DFT (LDA) gives hexagonal TiSiO4 in P6_3mc, no. 186 (remark: doubtful: it includes the strain energy of another functional's geometry) a mixing energy relative to SiO2 and TiO2 in the P63/mmc structure of 0.695 meV atom⁻¹.
BEEF-vdW predicts that Ti3SiO8 in P3m1 (remark: doubtful: it includes the strain energy of another functional's geometry) has a mixing energy relative to SiO2 and TiO2 in the P63/mmc structure of 14.10 meV atom⁻¹.